{"formula": "4H-silicon carbide", "case": "N interstitial, 4H polytype, charge 0, Cs symmetry, local vibrational mode: the 2nd highest of 4, mostly of atoms other than the defect's N", "xc": "r²SCAN", "harmonic wavenumber shift Δν for ¹⁵N-for-¹⁴N substitution at the defect's nitrogen atom [cm^-1]": -0.2, "isotopic shift Δω in the harmonic approximation (¹³C relative to ¹²C at a site 1.38 Å from the N of the defect) [cm^-1]": -32.1}
{"formula": "silicon-I", "case": "C–Sb defect pair (C_Si–Sb_Si), charge -1, Cs but nearly C3v symmetry, local vibrational mode: the 2nd highest of 2", "xc": "r²SCAN", "harmonic vibrational frequency shift on substituting ¹³C for the defect's ¹²C [cm^-1]": -23.5, "²⁸Si→³⁰Si isotope shift of the harmonic frequency for one Si atom 1.89 Å from the defect's C [cm^-1]": -2.8}